triclinic Y16TaMo15O48 [P-1, #2] by r2SCAN+U → density 6.40 g/cm³, energy above competing phases 44 meV/atom
monoclinic Th2C2S [C2/c, #15] by DFT-r2SCAN → density 9.04 g/cm³, energy above competing phases -68 meV/atom, cohesive energy 7.19 eV/atom, states at Fermi level 0.35 per eV per atom